Computed values

## YCu<sub>12</sub> (I4/mmm)
DFT-r2SCAN results
real part of the relative permittivity at 633 nm: -10
imaginary part of the dielectric function at 633 nm: 11

## KGaI4 (P21/c)
r2SCAN+rVV10 results
conduction-band density-of-states effective mass: 2.2 m₀
effective conduction band density of states (300 K): 8e+19 per cm³
ΔE to next CB: 0.03 eV
m<sub>h</sub>: 1.7 m₀
density of states effective mass of holes: 1.6 m₀
valence band effective density of states N<sub>v</sub> at 300 K: 5.3e+19 per cm³

## RaU<sub>2</sub>O<sub>7</sub> (I4<sub>1</sub>/amd)
DFT-r2SCAN results
formation energy from the elements: -3.4 eV per atom

## Ca<sub>2</sub>IrO<sub>4</sub> (Cmmm)
DFT-HSE06 results
maximum absolute local magnetic moment on Ir (atomic-sphere integration): 0.53 μB

## C<sub>9</sub>H<sub>15</sub>NO<sub>8</sub> (P2<sub>1</sub>)
r2SCAN+rVV10 shifted to the HSE06 gap results
zero-frequency electronic refractive index: 1.64
ion-clamped dielectric constant: 2.69
refractive index n (λ = 589 nm): 1.67
birefringence Δn at long wavelengths: 0.036
birefringence at a wavelength of 589 nm: 0.057
Abbe no.: 31

## Ta<sub>5</sub>Cu (C2/m)
DFT-r2SCAN results
mean atomic volume: 17 Å^3/atom

## Mg4RhPtIn2 (P-6m2)
DFT-r2SCAN results
In 5p orbital occupancy per atom: 2.8
In 5p-band center vs. E<sub>F</sub> (occupied states): -2.83 eV

## LiPuO<sub>2</sub> (P2<sub>1</sub>/c)
DFT-r2SCAN results
net spin moment: 1.2 μ_B/atom

## Sc(OH)<sub>3</sub> (R-3)
DFT-r2SCAN results
mean atomic volume: 9 Å^3/atom

## La<sub>6</sub>GeAs<sub>3</sub>P<sub>2</sub> (C2/m)
r2SCAN+rVV10 results
abs. cross section per particle volume (small sphere in water, 400–700 nm): 13 μm²/μm³
abs. cross section per particle volume (small sphere in water, 700–1350 nm): 8.2 μm²/μm³

## Ta<sub>2</sub>Ni<sub>4</sub>Zn<sub>3</sub> (P-3m1)
DFT-r2SCAN results
ω<sub>p</sub>: 3.56 eV
rms electron group velocity at E<sub>F</sub>: 3.10 ×10⁵ m/s
ρ<sub>0λ</sub> product: 13.1 ×10⁻¹⁶ Ω m²
lowest free-carrier plasma energy: 3.50 eV
largest principal value of ω<sub>p</sub>: 3.68 eV
product of bulk resistivity and mean free path (ρ<sub>0λ</sub>) along the optimal axis: 12.5 ×10⁻¹⁶ Ω m²

## C<sub>26</sub>H<sub>22</sub>CuN<sub>4</sub>O<sub>10</sub> (P-1)
DFT-HSE06 results
calculated bandgap: 3.2 eV